Calculated properties

RPBE predicts that NbN [Fm-3m] (in uniaxial strain normal to (111), lateral lattice held) (remark: not checked against measurements; in r2SCAN the structure is unstable, or nearly so, even before it's strained; another distortion may set in much earlier; earlier instabilities weren't tested) has an ideal strength with lateral strains fixed at zero (first peak in true stress) of 75.2 GPa and an engineering strain corresponding to the ideal tensile strength of 51 %.
HSE06 on r²SCAN geometries predicts that GeTe [R3m, rhombohedral] (polar rhombohedral structure, in uniaxial strain normal to (11-20), lateral lattice held) (remark: not checked against measurements; in r2SCAN an instability sets in before the peak) has a σ_ideal (uniaxial strain, est. at r2SCAN ε_peak) of 9.30 GPa.
RPBE predicts that RuSi [Pm-3m, cubic] (under uniaxial strain perpendicular to (110), in-plane lattice parameters fixed) (remark: not checked against measurements; in r2SCAN an instability sets in before the peak) has an ideal strength with lateral strains fixed at zero (first peak in true stress) of 32.5 GPa and an engineering strain corresponding to the ideal tensile strength of 21 %.
RPBE gives NiSi [Pnma, orthorhombic] (MnP-type, b < a < c, uniaxial strain perpendicular to (001), transverse lattice vectors fixed) (remark: not checked against measurements; not well converged with the k-mesh, so an early peak may not be real; in r2SCAN an instability sets in before the peak) an ideal strength with lateral strains fixed at zero (first peak in true stress) of 25.4 GPa and an engineering strain corresponding to the ideal tensile strength of 31.8 %.
HSE06 on r²SCAN geometries gives CdTe [F-43m] (in uniaxial strain normal to (110), lateral lattice held) (remark: not checked against measurements; in r2SCAN an instability sets in before the peak) a σ_ideal (uniaxial strain, est. at r2SCAN ε_peak) of 6.67 GPa.